Computed values

1. CuBe3GaO5 (space group P3m1): r²SCAN, of the electrons alone, at long wavelengths birefringence Δn 0.242, refractive index (RI) 2.065
2. Ta₂TiO₄N₂ (space group P4₂/mnm): r²SCAN, of the electrons alone, at long wavelengths birefringence Δn 0.045, refractive index (RI) 2.848